Computed values

When the decomposition of adsorbed SiHBr to adsorbed SiH and adsorbed Br on silicon-terminated TiSi(210) (indexed with b < c < a) is calculated with harmonic transition-state theory on optB88-vdW//rev-vdW-DF2 (remark: the same calculation in rev-vdW-DF2 missed its lab check on barriers), the log10 k_fwd (s⁻¹) at 200 °C is 11.5, the log10 k_fwd (s⁻¹) at 300 °C is 11.7, the log10 k_fwd (s⁻¹) at 400 °C is 11.9 and the log10 of the reverse rate constant in s⁻¹ at 300 °C, per site at unit coverages is 11.2.

When the reaction IrF6* + H* → IrF5* + HF* on Ir(111) is calculated with harmonic transition-state theory on r²SCAN+rVV10//rev-vdW-DF2 (remark: the same calculation in rev-vdW-DF2 missed its lab check on barriers; the saddle is only one stage's, and another may be higher; DFT didn't follow the whole path), the base-10 logarithm of the per-site forward rate constant in s⁻¹ at 200 °C and unit coverages is 2.3, the base-10 logarithm of the per-site forward rate constant in s⁻¹ at 300 °C and unit coverages is 4.1, the base-10 logarithm of the per-site forward rate constant in s⁻¹ at 400 °C and unit coverages is 5.4 and the log10 of the reverse rate constant in s⁻¹ at 300 °C, per site at unit coverages is -2.7.

We ran harmonic transition-state theory on rev-vdW-DF2 on the reaction MoO2(C2H5)Br* + H* → MoO2Br* + C2H6* on Mo(110) (remark: this method missed its lab check on barriers; the saddle is only one stage's, and another may be higher; DFT didn't follow the whole path) and found that its base-10 logarithm of the per-site forward rate constant in s⁻¹ at 200 °C and unit coverages is -1.6, its base-10 logarithm of the per-site forward rate constant in s⁻¹ at 300 °C and unit coverages is 1.0, its base-10 logarithm of the per-site forward rate constant in s⁻¹ at 400 °C and unit coverages is 2.9 and its log10 of the reverse rate constant in s⁻¹ at 300 °C, per site at unit coverages is 4.3.

When cyclo[CCCCHCH]* to CCHCHCC* over Al-terminated RuAl(100) is calculated with harmonic transition-state theory on optB88-vdW//rev-vdW-DF2 (remark: the same calculation in rev-vdW-DF2 missed its lab check on barriers), the log10 k_fwd (s⁻¹) at 200 °C is -3.3, the log10 k_fwd (s⁻¹) at 300 °C is -0.4, the log10 k_fwd (s⁻¹) at 400 °C is 1.7 and the base-10 logarithm of the reverse reaction rate constant in s⁻¹ at 300 °C is 3.9.

We ran harmonic transition-state theory on optB88-vdW//rev-vdW-DF2 on the reaction CCHCO* → CHC* + CO* on Co(0001) (remark: the same calculation in rev-vdW-DF2 missed its lab check on barriers) and found that its log10 k_fwd (s⁻¹) at 200 °C is 8.2, its log10 k_fwd (s⁻¹) at 300 °C is 9.2, its log10 k_fwd (s⁻¹) at 400 °C is 9.9 and its log10 of the reverse rate constant in s⁻¹ at 300 °C, per site at unit coverages is 0.9.

We ran harmonic transition-state theory on rev-vdW-DF2 on the reaction Rh(CH2CHCHCH2)* → Rh(CH2CHCCH2)* + H* on Rh(211) (remark: this method missed its lab check on barriers) and found that its log10 k_fwd (s⁻¹) at 200 °C is 5.4, its log10 k_fwd (s⁻¹) at 300 °C is 6.6, its log10 k_fwd (s⁻¹) at 400 °C is 7.5 and its log10 of the reverse rate constant in s⁻¹ at 300 °C, per site at unit coverages is 6.8.

When loss of one Cl atom from adsorbed Al(CH3)2ClI to the surface, forming Al(CH3)2I* and Cl*, on Al-terminated CuAl2(001) (θ phase) is calculated with harmonic transition-state theory on optB88-vdW//rev-vdW-DF2 (remark: the same calculation in rev-vdW-DF2 missed its lab check on barriers; a lower path, on which other bonds change too, may exist), the log10 k_fwd (s⁻¹) at 200 °C is 5.6, the log10 k_fwd (s⁻¹) at 300 °C is 6.7, the log10 k_fwd (s⁻¹) at 400 °C is 7.6 and the log10 of the reverse rate constant in s⁻¹ at 300 °C, per site at unit coverages is 6.3.

We ran harmonic transition-state theory on rev-vdW-DF2 on the reaction SiFI2* → SiI2* + F* on Si-terminated hexagonal MoSi2(10-11) (remark: this method missed its lab check on barriers; an adsorbate has partly split) and found that its log10 k_fwd (s⁻¹) at 200 °C is 5.2, its log10 k_fwd (s⁻¹) at 300 °C is 6.5 and its log10 k_fwd (s⁻¹) at 400 °C is 7.3.

When the reaction NiCp(NO)* + H* → Ni(NO)* + CpH* on Al/Ni-terminated NiAl(110) is calculated with harmonic transition-state theory on rev-vdW-DF2 (remark: this method missed its lab check on barriers; the saddle is only one stage's, and another may be higher; DFT didn't follow the whole path), the base-10 logarithm of the per-site forward rate constant in s⁻¹ at 200 °C and unit coverages is -8.3, the base-10 logarithm of the per-site forward rate constant in s⁻¹ at 300 °C and unit coverages is -4.4, the base-10 logarithm of the per-site forward rate constant in s⁻¹ at 400 °C and unit coverages is -1.6 and the log10 of the reverse rate constant in s⁻¹ at 300 °C, per site at unit coverages is 7.9.

We ran harmonic transition-state theory on RPBE//rev-vdW-DF2 on the dissociation of adsorbed SiH4 into adsorbed SiH3 and H on Cu(111) (remark: the reactant is unbound in this method, so this means little) and found that its log10 k_fwd (s⁻¹) at 200 °C is 13.0, its log10 k_fwd (s⁻¹) at 300 °C is 13.1 and its log10 k_fwd (s⁻¹) at 400 °C is 13.1.

We ran harmonic transition-state theory on rev-vdW-DF2 on the reaction Zn(C2H5)F* → Zn(C2H5)* + F* on Ru(0001) (remark: this method missed its lab check on barriers) and found that its log10 k_fwd (s⁻¹) at 200 °C is 12.0, its log10 k_fwd (s⁻¹) at 300 °C is 12.2, its log10 k_fwd (s⁻¹) at 400 °C is 12.4, its log10 of the reverse rate constant in s⁻¹ at 300 °C, per site at unit coverages is 11.4 and its common logarithm of the reaction probability per molecule striking the surface from the gas at 300 °C is 0.0.

When surface decomposition of MoOBr4* to MoOBr3* + Br* on the Si termination of Mo3Si(110) is calculated with harmonic transition-state theory on optB88-vdW//rev-vdW-DF2 (remark: the same calculation in rev-vdW-DF2 missed its lab check on barriers), the log10 k_fwd (s⁻¹) at 200 °C is 11.5, the log10 k_fwd (s⁻¹) at 300 °C is 11.7, the log10 k_fwd (s⁻¹) at 400 °C is 11.8, the log10 of the reverse rate constant in s⁻¹ at 300 °C, per site at unit coverages is 5.8 and the common logarithm of the reaction probability per molecule striking the surface from the gas at 300 °C is 0.0.

When the reaction Al(N(CH3)2)3Cl* → Al(N(CH3)2)3* + Cl* on Al-terminated γ-TiAl(110) is calculated with harmonic transition-state theory on RPBE//rev-vdW-DF2, the log10 k_fwd (s⁻¹) at 200 °C is 6.4, the log10 k_fwd (s⁻¹) at 300 °C is 7.7, the log10 k_fwd (s⁻¹) at 400 °C is 8.6 and the log10 of the reverse rate constant in s⁻¹ at 300 °C, per site at unit coverages is 5.6.

When dissociation of H from adsorbed SiHOC(CH3)(CHC(CH3)(O)), leaving SiOC(CH3)(CHC(CH3)(O))* with H* also adsorbed, on the Co/Si-terminated (100) facet of CoSi is calculated with harmonic transition-state theory on r²SCAN+rVV10//rev-vdW-DF2 (remark: the same calculation in rev-vdW-DF2 missed its lab check on barriers; the slab's lower magnetic state isn't used), the log10 k_fwd (s⁻¹) at 200 °C is 8.7, the log10 k_fwd (s⁻¹) at 300 °C is 9.6, the log10 k_fwd (s⁻¹) at 400 °C is 10.2 and the log10 of the reverse rate constant in s⁻¹ at 300 °C, per site at unit coverages is 11.9.

We ran harmonic transition-state theory on RPBE//rev-vdW-DF2 on the reaction Ru(dmbd)(CO)* → Ru(CO)* + dmbd* on Ru/Si-terminated CsCl-type RuSi(110) (dmbd: 2,3-dimethylbutadiene) and found that its log10 k_fwd (s⁻¹) at 200 °C is -6.5, its log10 k_fwd (s⁻¹) at 300 °C is -2.8, its log10 k_fwd (s⁻¹) at 400 °C is -0.2 and its log10 of the reverse rate constant in s⁻¹ at 300 °C, per site at unit coverages is 9.4.

We ran harmonic transition-state theory on RPBE//rev-vdW-DF2 on the H2O* + I* -> HI* + OH* step on the Al-terminated Al3Ti(110) slab (remark: a lower minimum lies just before the saddle) and found that its base-10 logarithm of the per-site forward rate constant in s⁻¹ at 200 °C and unit coverages is 5.4, its base-10 logarithm of the per-site forward rate constant in s⁻¹ at 300 °C and unit coverages is 6.5 and its base-10 logarithm of the per-site forward rate constant in s⁻¹ at 400 °C and unit coverages is 7.3.

When the decomposition of Ti(CH3)Cl2* into TiCl2* + CH3* on the Si-terminated (021) facet of TiSi2 in the C49 structure (cell axes a < c < b) is calculated with harmonic transition-state theory on RPBE//rev-vdW-DF2 (remark: the surface itself rearranges), the log10 k_fwd (s⁻¹) at 200 °C is 13.0, the log10 k_fwd (s⁻¹) at 300 °C is 13.1 and the log10 k_fwd (s⁻¹) at 400 °C is 13.1.

We ran harmonic transition-state theory on RPBE//rev-vdW-DF2 on the reaction SiI2OC(CH3)(CHC(CH3)(O))* → SiIOC(CH3)(CHC(CH3)(O))* + I* on Si-terminated IrSi(011) (axes b < a < c) and found that its log10 k_fwd (s⁻¹) at 200 °C is 13.0, its log10 k_fwd (s⁻¹) at 300 °C is 13.1, its log10 k_fwd (s⁻¹) at 400 °C is 13.1 and its log10 of the reverse rate constant in s⁻¹ at 300 °C, per site at unit coverages is 4.1.

When the dissociation of adsorbed AlClI2 into adsorbed AlClI and I on the Al/Ir-terminated IrAl(110) surface is calculated with harmonic transition-state theory on rev-vdW-DF2 (remark: this method missed its lab check on barriers), the log10 k_fwd (s⁻¹) at 200 °C is 12.1, the log10 k_fwd (s⁻¹) at 300 °C is 12.1, the log10 k_fwd (s⁻¹) at 400 °C is 12.2, the log10 of the reverse rate constant in s⁻¹ at 300 °C, per site at unit coverages is 11.7 and the common logarithm of the reaction probability per molecule striking the surface from the gas at 300 °C is 0.0.

When the dissociation of adsorbed C2H4 into adsorbed CH2CH and H on the Co/Si-terminated CoSi2(110) surface is calculated with harmonic transition-state theory on r²SCAN+rVV10//rev-vdW-DF2 (remark: the same calculation in rev-vdW-DF2 missed its lab check on barriers), the log10 k_fwd (s⁻¹) at 200 °C is 4.6, the log10 k_fwd (s⁻¹) at 300 °C is 6.0, the log10 k_fwd (s⁻¹) at 400 °C is 7.0, the log10 of the reverse rate constant in s⁻¹ at 300 °C, per site at unit coverages is 6.7 and the common logarithm of the reaction probability per molecule striking the surface from the gas at 300 °C is 0.0.

When the surface reaction SiH3OCH(CH2N(CH3)2)(CH3)(ads) → SiH2OCH(CH2N(CH3)2)(CH3)(ads) + H(ads) on δ-Ni2Si(100) (Ni termination, b < a < c setting) is calculated with harmonic transition-state theory on r²SCAN+rVV10//rev-vdW-DF2 (remark: the same calculation in rev-vdW-DF2 missed its lab check on barriers; it probably has a faster way to split), the log10 k_fwd (s⁻¹) at 200 °C is 13.0, the log10 k_fwd (s⁻¹) at 300 °C is 13.1, the log10 k_fwd (s⁻¹) at 400 °C is 13.1, the log10 of the reverse rate constant in s⁻¹ at 300 °C, per site at unit coverages is 12.1 and the common logarithm of the reaction probability per molecule striking the surface from the gas at 300 °C is 0.0.

We ran harmonic transition-state theory on rev-vdW-DF2 on Mo(NH)Br4* → MoBr4* + NH* on the Mo/N-terminated β-Mo2N(001) surface (remark: this method missed its lab check on barriers; further bonds break past the saddle) and found that its log10 k_fwd (s⁻¹) at 200 °C is 3.5, its log10 k_fwd (s⁻¹) at 300 °C is 5.4, its log10 k_fwd (s⁻¹) at 400 °C is 6.6 and its log10 of the reverse rate constant in s⁻¹ at 300 °C, per site at unit coverages is -0.4.

We ran harmonic transition-state theory on rev-vdW-DF2 on surface decomposition of CH2C(CH2)N* to CH2C(CH)N* + H* on the Si termination of TaSi2(10-12) (remark: this method missed its lab check on barriers; the surface itself rearranges) and found that its log10 k_fwd (s⁻¹) at 200 °C is 5.1, its log10 k_fwd (s⁻¹) at 300 °C is 6.5, its log10 k_fwd (s⁻¹) at 400 °C is 7.5 and its log10 of the reverse rate constant in s⁻¹ at 300 °C, per site at unit coverages is 6.3.

We ran harmonic transition-state theory on RPBE//rev-vdW-DF2 on the reaction CH3CHCH* → CH3CCH* + H* on Ni(111) and found that its log10 k_fwd (s⁻¹) at 200 °C is 9.3, its log10 k_fwd (s⁻¹) at 300 °C is 9.9, its log10 k_fwd (s⁻¹) at 400 °C is 10.3 and its log10 of the reverse rate constant in s⁻¹ at 300 °C, per site at unit coverages is 4.9.

We ran harmonic transition-state theory on optB88-vdW//rev-vdW-DF2 on the reaction Al(CH3)Br* → AlBr* + CH3* on W(110) (remark: the same calculation in rev-vdW-DF2 missed its lab check on barriers; a bond is so stretched that an adsorbate may be little more than its pieces; the barrier may be far too high, as the path may not begin at the reactant's lowest pose; no saddle, as the path falls straight to the products) and found that its log10 k_fwd (s⁻¹) at 200 °C is 7.4, its log10 k_fwd (s⁻¹) at 300 °C is 8.1 and its log10 k_fwd (s⁻¹) at 400 °C is 8.6.

When the reaction Ni(CH2CHCH2)(Cp)* → Ni(CH2CHCH)(Cp)* + H* on Si-terminated NiSi2(111) is calculated with harmonic transition-state theory on r²SCAN+rVV10//rev-vdW-DF2 (remark: the same calculation in rev-vdW-DF2 missed its lab check on barriers), the log10 k_fwd (s⁻¹) at 200 °C is 0.0, the log10 k_fwd (s⁻¹) at 300 °C is 2.3, the log10 k_fwd (s⁻¹) at 400 °C is 3.8, the log10 of the reverse rate constant in s⁻¹ at 300 °C, per site at unit coverages is -3.3 and the common logarithm of the reaction probability per molecule striking the surface from the gas at 300 °C is -0.1.

We ran harmonic transition-state theory on rev-vdW-DF2 on the reaction SiBr3N(CH3)2* → SiBr2N(CH3)2* + Br* on Si-terminated NbSi2(10-12) (remark: this method missed its lab check on barriers) and found that its log10 k_fwd (s⁻¹) at 200 °C is 8.5, its log10 k_fwd (s⁻¹) at 300 °C is 9.3, its log10 k_fwd (s⁻¹) at 400 °C is 9.9, its log10 of the reverse rate constant in s⁻¹ at 300 °C, per site at unit coverages is -4.9 and its common logarithm of the reaction probability per molecule striking the surface from the gas at 300 °C is -2.6.

When the reaction Co(CH3CH(CH2)CH3)(tmeda)Cl* → Co(tmeda)Cl* + CH3CH(CH2)CH3* on Al/Co-terminated CoAl(110) (tmeda: tetramethylethylenediamine) is calculated with harmonic transition-state theory on r²SCAN+rVV10//rev-vdW-DF2 (remark: the same calculation in rev-vdW-DF2 missed its lab check on barriers; a bond is so stretched that an adsorbate may be little more than its pieces; the energy of spin polarization is rev-vdW-DF2's; may be too high, as its change with spin is borrowed; the barrier may be far too high, as the path may not begin at the reactant's lowest pose; the slab's lower magnetic state isn't used), the log10 k_fwd (s⁻¹) at 200 °C is 5.0, the log10 k_fwd (s⁻¹) at 300 °C is 6.4 and the log10 k_fwd (s⁻¹) at 400 °C is 7.3.

We ran harmonic transition-state theory on r²SCAN+rVV10//rev-vdW-DF2 on the reaction Al(CH3)(Cp)* → Al(Cp)* + CH3* on Al-terminated Al3Ta(110) (remark: the same calculation in rev-vdW-DF2 missed its lab check on barriers) and found that its log10 k_fwd (s⁻¹) at 200 °C is 7.3, its log10 k_fwd (s⁻¹) at 300 °C is 8.3, its log10 k_fwd (s⁻¹) at 400 °C is 9.0 and its log10 of the reverse rate constant in s⁻¹ at 300 °C, per site at unit coverages is 10.4.